First-principles data

When a (110)-oriented film of Y$_3$ScIn$_4$ (~10 Å thick) is calculated with hybrid DFT (HSE06), the calculated bandgap energy is 0.00 eV.
We ran HSEsol on a (110)-oriented tetragonal ScAlN$_2$ surface in P4/nmm (10.8 Å thick) and found that its calculated bandgap energy is 1.85 eV.